Computed values

compound  space group  case  functional  result  experiment
Ag<sub>24</sub>RuSb<sub>7</sub>O<sub>32</sub>  P1  -  r2SCAN  density 7.59 g/cm³; energy above competing phases 5 meV/atom; cohesive energy 3.62 eV/atom  -
Mn<sub>3</sub>In<sub>2</sub>Cl<sub>8</sub>  R-3m  -  r2SCAN+U+rVV10  density 3.18 g/cm³; energy above competing phases 41 meV/atom  -
GdCoAl5  P4/mmm  -  r2SCAN  density 4.85 g/cm³; energy above competing phases 21 meV/atom; cohesive energy 4.25 eV/atom; states at Fermi level 0.24 per eV per atom  -
CsTlSe  P4/nmm  -  r2SCAN+rVV10  density 6.14 g/cm³; energy above competing phases 76 meV/atom; cohesive energy 2.81 eV/atom  -
LaMg<sub>3</sub>Mn<sub>2</sub>O<sub>8</sub>  Amm2  -  r2SCAN  density 4.73 g/cm³; energy above competing phases 357 meV/atom; cohesive energy 5.19 eV/atom; states at Fermi level 0.06 per eV per atom  -
Sc<sub>17</sub>Ir<sub>6</sub>MoO<sub>36</sub>  P1  -  r2SCAN  density 6.11 g/cm³; energy above competing phases 122 meV/atom; cohesive energy 6.58 eV/atom  -
NpNi4Pt  F-43m  -  r2SCAN  density 13.60 g/cm³; energy above competing phases 41 meV/atom; cohesive energy 5.10 eV/atom; states at Fermi level 1.54 per eV per atom  -
Ti2Ni21B6  Fm-3m  no spin  r2SCAN  density 8.26 g/cm³; cohesive energy 5.33 eV/atom; states at Fermi level 0.695 per eV per atom  -
Ti<sub>2</sub>GeO<sub>6</sub>  P-31m  -  r2SCAN  density 5.00 g/cm³; energy above competing phases 135 meV/atom; cohesive energy 6.05 eV/atom  -
PrLuO3  Pnma  -  r2SCAN  density 8.37 g/cm³; energy above competing phases -2 meV/atom  -
Hg2CdZnS4  I-42m  -  r2SCAN+rVV10  density 6.19 g/cm³; energy above competing phases 29 meV/atom; cohesive energy 2.63 eV/atom  -
N2SeS2O2  C2/c  -  r2SCAN+rVV10  density 2.77 g/cm³; energy above competing phases 361 meV/atom; cohesive energy 3.56 eV/atom  -
Zn<sub>16</sub>CrW<sub>7</sub>O<sub>32</sub>  C2  -  r2SCAN+U  density 6.57 g/cm³; energy above competing phases 197 meV/atom; states at Fermi level 0.14 per eV per atom  -
Ti<sub>2</sub>Ni<sub>2</sub>In  P4<sub>2</sub>/mnm  -  r2SCAN  density 7.40 g/cm³; energy above competing phases -68 meV/atom; cohesive energy 4.66 eV/atom; states at Fermi level 0.63 per eV per atom  -
TiGeO4  I41md  -  r2SCAN  density 5.17 g/cm³; energy above competing phases 50 meV/atom; cohesive energy 5.84 eV/atom  -
MnGa<sub>7</sub>Ta<sub>8</sub>F<sub>48</sub>  P1  -  PBE0  density 3.77 g/cm³; energy above competing phases 26 meV/atom  -
tetragonal BaTiO3  P4mm  -  r2SCAN  density 5.97 g/cm³; energy above competing phases -39 meV/atom; cohesive energy 6.46 eV/atom  density 5800 kg/m³ (literature input to plate model)
MgZr3  Pm-3m  -  r2SCAN  density 5.51 g/cm³; energy above competing phases 56 meV/atom; cohesive energy 4.65 eV/atom; states at Fermi level 0.96 per eV per atom  -
KCrUO<sub>6</sub>(NO<sub>3</sub>)  P2<sub>1</sub>/c  -  r2SCAN  density 3.82 g/cm³; energy above competing phases -26 meV/atom; cohesive energy 5.05 eV/atom  -
Pb2UO5  C2/c  -  r2SCAN+rVV10  density 9.31 g/cm³; energy above competing phases 17 meV/atom; cohesive energy 5.64 eV/atom  -
Zr6Rh7Ga16  Fm-3m  -  r2SCAN  density 8.50 g/cm³; energy above competing phases 40 meV/atom; cohesive energy 4.77 eV/atom; states at Fermi level 0.56 per eV per atom  -
La<sub>3</sub>Te<sub>2</sub>S  P-3m1  -  r2SCAN  density 6.26 g/cm³; energy above competing phases 23 meV/atom; cohesive energy 5.22 eV/atom; states at Fermi level 0.68 per eV per atom  -
YCd<sub>2</sub>Sn  P4/mmm  -  r2SCAN  density 7.55 g/cm³; energy above competing phases -9 meV/atom; cohesive energy 2.84 eV/atom; states at Fermi level 0.30 per eV per atom  -
BaAu<sub>2</sub>As<sub>4</sub>  Fddd  -  r2SCAN  density 7.65 g/cm³; energy above competing phases -31 meV/atom; cohesive energy 3.43 eV/atom  -